Calculated properties

Sr-doped polar orthorhombic ZrO2 (Pca2₁) with Sr on 3.12% of cation sites and charge-compensating vacancies on 1.56% of O sites, (111)-oriented film, ε = 0% (biaxial), one Zr31SrO63 special quasirandom structure, monodomain, x1 along the long cell axis, x3 along P referenced to fluorite
functional: r2SCAN
remark: not checked against measurements
clamped-film piezoelectric coefficient d33,f along the film normal: -3.11 pm/V

fluorinated α-Al2O3(0001), with 15.3 F per nm², ligand transfer F* + Ga(CH3)3 → CH3* + GaF(CH3)2, which hands CH3 to a top Al atom (originally bonded to 3 O and 3 F), 1.37 nm² cell
functional: rev-vdW-DF2//r2SCAN+rVV10
remark: not checked against measurements
adsorption energy before reaction (negative if bound): -0.33 eV

reaction Cu(iPr-amd)* + H* → Cu* + HiPr-amd* on Al-terminated θ-CuAl2(001), HiPr-amd: N,N'-diisopropylacetamidine, iPr-amd: N,N'-diisopropylacetamidinate
functional: optB88-vdW//rev-vdW-DF2
remark: the same calculation in rev-vdW-DF2 missed its lab check; the saddle is only one stage's, and another may be higher; DFT didn't follow the whole path
activation energy Ea (reference: reactants adsorbed separately): 1.51 eV

reaction of RuO4(g) with 4/5 Si2H6(g) to give Ru(s), 8/5 SiO(g) and 12/5 H2O(g)
functional: rev-vdW-DF2
remark: this method missed its lab check, putting depositions too far uphill
electronic energy change of the reaction, ΔE: -4.40 eV
reaction free energy at 200 °C with each gas at 1 bar: -5.65 eV
reaction free energy at 300 °C with each gas at 1 bar: -5.97 eV
reaction free energy at 400 °C with each gas at 1 bar: -6.29 eV

aqueous conversion of [VO2(C3H4O4)(H2O)3]⁺ (distorted octahedral, singlet, ligand bound by 1 carboxyl O, protonated at carboxyl O ×2) to [VO(C3H4O4)(OH)2(H2O)2]⁺ (octahedral, singlet, ligand bound by 1 carboxyl O, protonated at carboxyl O ×2), balanced by liquid water; ligand, in any protonation state: malonate
functional: ωB97M-V/SMD//B3LYP-D4 with no outer waters
remark: not checked against measurements
ΔG° at 25 °C: 7.8 kJ mol⁻¹

NH2 adsorbed on the hydroxylated bixbyite Y2O3 (111) surface (3.1 bridging OH nm⁻²), 0.52 intact molecules per nm²
functional: r2SCAN+rVV10
remark: not checked against measurements
adsorption energy (negative if bound): -0.84 eV

delta-Ga [R-3m, rhombohedral], r²SCAN geometry
functional: HSE06
G/A (ballistic) across (0001): 0.729 ×10¹⁵ S/m²
G/A (ballistic) across (10-10): 0.673 ×10¹⁵ S/m²
G/A (ballistic) across (11-20): 0.667 ×10¹⁵ S/m²
G/A (ballistic) across (10-11): 0.666 ×10¹⁵ S/m²

monoclinic HfO2, aluminum substituting for hafnium, charge -1, atom: O with 1 Al at 2.07 Å and 3 Hf at 2.13 to 2.27 Å, 2.1 Å from the defect
functional: HSE06 ΔSCF on r2SCAN geometries
remark: such values missed their lab check
O 1s core-level shift relative to the same site in the perfect crystal: -0.52 eV
ΔEB(O 1s) relative to the perfect-crystal O site average: -0.26 eV

the gas-phase dissociative electron attachment e⁻ + (SiMe2OMe)2O → (CH3)2SiOSi(CH3)2OCH3⁻ + OCH3, parent molecule: 1,3-dimethoxytetramethyldisiloxane
functional: PBE0-D3(BJ)//ωB97X-D3(BJ)
remark: not checked against measurements
thermochemical threshold at 0 K: 3.93 eV

ferroelectric o-phase (Pca21) Hf0.5Zr0.5O2 (001) layer between two grounded W (110) contacts, 8 cation planes thick, ordered alloy, bcc W strained to fit the film, abrupt single-domain model, polarization counted from cubic fluorite, with 1/6 O added for each outermost cation at its top interface, polarized away from the top interface, at the interface that the polarization points toward
functional: r2SCAN+rVV10
remark: not checked against measurements
distance along the interface normal from the film's last cations to the 1st electrode layer: 2.55 angstrom
out-of-plane buckling of the electrode's atomic layer adjacent to the film: 0.33 angstrom
electrode Bader charge (half nearest the interface): -0.06 e/nm²
average net Bader charge of the outermost O in the film: -1.26 e
max. height of film O above the film's terminating cation layer: 0.89 angstrom

MoO2F2 + HCl → MoO(OH)ClF2 (addition, gas phase)
functional: transition-state theory with Eckart tunneling on ωB97M-V//ωB97X-D3(BJ)
remark: not checked against measurements; part of the path wasn't followed, so the barrier may be higher; may be far slower at low pressure
log₁₀[k∞(100 °C)/(cm³ molec⁻¹ s⁻¹)]: -21.1
log₁₀[k∞(200 °C)/(cm³ molec⁻¹ s⁻¹)]: -19.5
log₁₀[k∞(300 °C)/(cm³ molec⁻¹ s⁻¹)]: -18.4
log₁₀[k∞(400 °C)/(cm³ molec⁻¹ s⁻¹)]: -17.6

α-cristobalite SiO2(101) with 4.9 single silanols per nm², reaction O-GaEt2* + H2O + H2O → O-GaEt(OH)* + C2H6 + H2O (co-reactant's ligand exchange; following O-H* + GaEt3 → O-GaEt2* + C2H6; the grafted Ga is bonded to one O and one OH of the surface), 1.63 nm² cell
functional: transition-state theory on ωB97M-V//r2SCAN+rVV10 with a CCSD(T) cluster correction
remark: r2SCAN+rVV10 missed its lab check on barriers
log k (base 10, s⁻¹) referenced to the adsorbed state, T = 100 °C: -3.6
log k (base 10, s⁻¹) referenced to the adsorbed state, T = 200 °C: -0.3
log k (base 10, s⁻¹) referenced to the adsorbed state, T = 300 °C: 1.9
log k (base 10, s⁻¹) referenced to the adsorbed state, T = 400 °C: 3.4

Al3Ta [I4/mmm, tetragonal], native tantalum interstitial, tetragonal D0_22-ordered, space group I4/mmm (No. 139)
functional: PBEsol
remark: the same calculation in r2SCAN missed its lab check on diffusion in compounds; its lowest form is Ta on Al's site plus Al interstitial
migration barrier perpendicular to the c axis: 2.21 eV
basal-plane diffusion activation energy Q, E_f + Em, stoichiometric composition at 300 °C: 7.48 eV
Em (⊥ c) from the lowest metastable minimum on the path: 1.64 eV
activated-state energy for defect transport parallel to the basal plane, measured from the unreconstructed structure: 0.68 eV
c-axis migration barrier: 2.26 eV
defect formation energy plus migration barrier along the c axis, stoichiometric crystal at 300 °C: 7.53 eV

AlN [P63mc], wurtzite structure, under a constant hydrostatic tension of 2 GPa, in tension along [2-1-10], other stresses relaxed, stress and strain counted from the hydrostatic state
functional: r2SCAN
smallest aluminum–nitrogen separation at maximum stress between atoms that were neighbours at zero strain: 1.9 angstrom
d_max(Al–N) at peak stress over pairs that are neighbors at zero strain: 2.01 angstrom

post-reaction complex in the gas-phase reaction of MoOF4 with Si(NH2)3 to give MoF4 and Si(O)(NH2)3, doublet; second reactant: a molecular model of a K centre, which is a threefold Si with an unpaired electron; surface modeled: silicon nitride
functional: ωB97X-D3(BJ)
Mo-O internuclear distance for the bond broken in going from reactants to products: 1.85 angstrom
Mayer bond order of the Mo–O bond broken in the reaction: 1.02
r(Si–O) for the bond made in the reaction: 1.66 angstrom
Si–O Mayer BO (bond made in the reaction): 1.04

chromium–tantalum neutral-atom pair in isolation, lowest state found, V(r)/(Z_1Z_2e²/4πε_0r)
functional: scalar-relativistic r2SCAN
remark: not checked against measurements
screening function at r = 0.7 Å: 0.0180
screening function at r = 0.8 Å: 0.0115
screening function at r = 0.9 Å: 0.00735

MoCl4(ads) on NH-precovered Mo(110) with a NH areal density of 10.7 × 10^14 cm⁻², supercell area of 1.12 nm²
functional: RPBE//rev-vdW-DF2
remark: the same calculation in rev-vdW-DF2 missed its lab check on clean surfaces; the layer rearranges into a higher form than its reference, and a lower one may exist; an adsorbed state may be short-lived; it may split as it lands
coverage-induced change in adsorption energy from the clean surface (positive if weaker): 3.54 eV

ZB InAs
functional: PBEsol (partly with r2SCAN force constants) + Boltzmann transport (3- and 4-phonon and isotope scattering)
remark: the host's gap nearly or wholly closes in this functional; only informally compared with measurements
300 K lattice thermal conductivity with phonon MFPs boundary-limited to 20 nm: 3.21 W m⁻¹ K⁻¹
300 K lattice thermal conductivity with phonon MFPs boundary-limited to 100 nm: 7.04 W m⁻¹ K⁻¹
300 K lattice thermal conductivity with phonon MFPs boundary-limited to 1000 nm: 14.2 W m⁻¹ K⁻¹

Rh(CH2CHCH2)3 + SiH2I2 → Rh(CH2CHCH2)2I + SiH2ICH2CHCH2 (gas-phase ligand exchange)
functional: ωB97M-V//ωB97X-D3(BJ)
remark: not checked against measurements
molar reaction enthalpy ΔrH at T = 298 K: -16.9 kJ mol⁻¹
ΔG of reaction at 100 °C and 1 bar: -28.7 kJ mol⁻¹
ΔG of reaction at 200 °C and 1 bar: -30.8 kJ mol⁻¹
ΔG of reaction at 300 °C and 1 bar: -32.7 kJ mol⁻¹
ΔG of reaction at 400 °C and 1 bar: -34.4 kJ mol⁻¹

anatase TiO2 with 1 Y for Ti and 1 interstitial Li in 8 formula units, lowest arrangement found, stress-free, space group P1, the ideal anatase cell's axes a ≤ b
functional: PBEsol
remark: not checked against measurements; functionals give different space groups; includes local shifts around the defects
avg. Ti polar shift ∥ a: 0.028 angstrom
average polar displacement of Ti along b: 0.014 angstrom
polar displacement parallel to c averaged over titanium sites: 0.066 angstrom

one adsorbed Ru atom on the bare (10-10) surface of GaN
functional: transition-state theory on PBEsol with r2SCAN+rVV10's prefactor
remark: the same calculation in r2SCAN+rVV10 missed its lab check on barriers
rate constant k_hop(25 °C) per path, second easiest direction: 3.8e-12 s⁻¹
rate constant k_hop(100 °C) per path, second easiest direction: 2.3e-07 s⁻¹
rate constant k_hop(250 °C) per path, second easiest direction: 0.063 s⁻¹
rate constant k_hop(400 °C) per path, second easiest direction: 66 s⁻¹

B-Ta2O5 [C2/c], H on O's site, on the 8f site with 2 Ta neighbours at a mean 1.92 Å, with the pure elements as reservoirs
functional: rev-vdW-DF2 with HSE06 band edges
remark: not checked against measurements
ΔHf (EF = E_VBM + Eg/2): 3.35 eV
preferred defect charge q with the electron chemical potential at mid-gap: 1 e

amorphous Ta36Si14N50
functional: r2SCAN
remark: not checked against measurements; a learned potential made the glass
density: 10.23 g/cm³
rough bulk modulus: 190 GPa

monoclinic ZrO2 [P2_1/c, monoclinic], germanium substituting for zirconium, μ_tot(q = +1) = 1 μB, μ_tot(q = 0) = 0 μB
functional: HISS
remark: such values missed their lab check
emission linewidth at 0 K for electron capture by the +1 charge state: 0.60 eV